Compound & System & Theory & Remark & Result \\
\hline
decomposition of MoO2Cl2* to MoOCl2* + O* over silicon-terminated Mo3Si(110) with preadsorbed iodine (5.9 atoms/nm²) & A = 1.35 nm² & rev-vdW-DF2 & this method missed its lab check on clean surfaces' barriers; the barrier may be far too high, as the path may not begin at the reactant's lowest pose; the saddle has no imaginary mode on a rigid slab; the layer rearranges into a higher form than its reference, and a lower one may exist & activation barrier from the adsorbed reactant 0.62 eV; energy of the transition state relative to the gas-phase reactant -0.03 eV \\
the reaction Hdmap* → dmap* + H* on Al/Cu-terminated η2-CuAl(001) (axes b < c < a) & Hdmap: 1-dimethylamino-2-propanol, dmap: 1-dimethylamino-2-propoxide & r2SCAN+rVV10//rev-vdW-DF2 & the same calculation in rev-vdW-DF2 missed its lab check & activation barrier from the adsorbed reactant 0.43 eV; energy of the transition state relative to the gas-phase reactant -1.25 eV \\
CH3CH(CH3)OH* → CH3C(CH3)OH* + H* on Ru(0001) precovered with 9.8 CO/nm² & A = 1.02 nm² & r2SCAN+rVV10//rev-vdW-DF2 & the same calculation in rev-vdW-DF2 missed its lab check on clean surfaces' barriers; the barrier may be too high, as the path starts above the reactants' lowest state; the barrier may be too low, as DFT didn't follow the whole path & activation barrier from the adsorbed reactant 1.12 eV \\
decomposition of SiH3Cl* to SiH2Cl* + H* over silicon-terminated NiSi2(111) with preadsorbed nickel (15.6 atoms/nm²) & A = 1.15 nm² & r2SCAN+rVV10//rev-vdW-DF2 & the same calculation in rev-vdW-DF2 missed its lab check on clean surfaces' barriers & activation barrier from the adsorbed reactant 0.14 eV; reverse activation barrier from the separately adsorbed products 0.34 eV; energy of the transition state relative to the gas-phase reactant -2.04 eV \\
surface reaction SiH2I2(ads) → SiH2I(ads) + I(ads) on Ni/Si-terminated NiSi(111) initially covered with CO at 8.6 per nm² & A = 1.16 nm² & RPBE//rev-vdW-DF2 & the surface itself rearranges; it may split as it lands; the layer rearranges into a higher form than its reference, and a lower one may exist; the reactant is unbound in this method, so this means little & activation barrier from the adsorbed reactant 2.70 eV \\
the reaction SiCl4* → SiCl3* + Cl* on Ru/Si-terminated CsCl-type RuSi(110) precovered with 12.3 F per nm² & 0.97 nm² cell & RPBE//rev-vdW-DF2 & the surface itself rearranges; the layer rearranges into a lower form than its reference; an adsorbed state may be short-lived; the layer has a lower arrangement that the search missed; counts from the reactant's rearranged layer; the top may be too high, as its layer is in a higher form than the reactant's; may include a further rebuilding of the surface; only an estimate, as no saddle converged; DFT didn't follow the whole path; the reactant is unbound in this method, so this means little & activation barrier from the adsorbed reactant 5.30 eV \\
reaction Co(Me-amd)2* → Co(Me-amd)* + Me-amd* on Co/Si-terminated CoSi(100) precovered with 14.1 Si per nm² & 1.56 nm² cell, Me-amd: N,N'-dimethylacetamidinate & r2SCAN+rVV10//rev-vdW-DF2 & the same calculation in rev-vdW-DF2 missed its lab check on clean surfaces' barriers; the surface itself rearranges; the barrier may be far too high, as the path may not begin at the reactant's lowest pose; the energy of spin polarization is rev-vdW-DF2's; the saddle is mainly another motion than the bond's breaking; the slab's lower magnetic state isn't used; may be bound too weakly, as this method favours another spin; DFT didn't follow the whole path & activation barrier from the adsorbed reactant 1.23 eV \\
reaction Mo((CH3)3CN)2(CH3NCH2)(N(CH3)2)* → Mo((CH3)3CN)2(N(CH3)2)* + CH3NCH2* on Si-terminated Mo5Si3(110) & - & rev-vdW-DF2 & this method missed its lab check; the barrier may be too low, as DFT didn't follow the whole path & activation barrier from the adsorbed reactant 0.22 eV \\
bond-breaking step that turns adsorbed SiCl2I into adsorbed SiCl2 plus iodine adatom on Co/Si-terminated CoSi2(110) & - & optB88-vdW//rev-vdW-DF2 & the same calculation in rev-vdW-DF2 missed its lab check & activation barrier from the adsorbed reactant 0.09 eV \\
the reaction SiH3Cl* → SiH3* + Cl* on Si-terminated MnP-type RhSi(011) (axes b < a < c) precovered with 8.8 Cl per nm² & 1.58 nm² cell & rev-vdW-DF2 & this method missed its lab check on clean surfaces' barriers & activation barrier from the adsorbed reactant 1.49 eV; reverse activation barrier from the separately adsorbed products 1.83 eV; energy of the transition state relative to the gas-phase reactant 1.22 eV \\
bond-breaking step that turns adsorbed Ru(C2H5)Cl(CO)3 into adsorbed Ru(C2H4)Cl(CO)3 plus hydrogen adatom on Al/Ru-terminated RuAl(110) & - & rev-vdW-DF2 & this method missed its lab check; a ligand is bound by another atom than usual & activation barrier from the adsorbed reactant 1.41 eV \\
the reaction HCO* → CH* + O* on Mo(110) precovered with 10.7 O per nm² & 1.12 nm² cell & r2SCAN+rVV10//rev-vdW-DF2 & the same calculation in rev-vdW-DF2 missed its lab check on clean surfaces' barriers; the layer has a lower arrangement that the search missed & activation barrier from the adsorbed reactant 0.63 eV; reverse activation barrier from the separately adsorbed products 2.07 eV; energy of the transition state less that on the clean surface, both relative to the gas 0.77 eV \\